First-principles data

RS-DDH predicts that ZrSnSSe3 in P3m1, trigonal (at 1.5 GPa) has a calculated Eg of 1.06 eV.

vdW-DF-C09 gives Ba2ZrPbO6 in Fm-3m, cubic (+1% strain applied along the [111] axis) a calculated Eg of 1.85 eV.